{"formula": "niobium chromium phosphide (NbCrP3)", "sg": "P21/m", "case": "without spin polarization", "xc": "r2SCAN+rVV10", "E_f [eV atom⁻¹]": -0.61}
{"formula": "CsCeSiSe4", "sg": "P212121", "xc": "r2SCAN+rVV10", "E_f [eV atom⁻¹]": -1.49}
{"formula": "MgScSbO5", "sg": "P21/c", "xc": "r2SCAN+rVV10", "E_f [eV atom⁻¹]": -2.70}
{"formula": "manganese tantalum niobium sulfide (MnTa9Nb2S6)", "sg": "Pma2", "xc": "r2SCAN+rVV10", "E_f [eV atom⁻¹]": -0.69}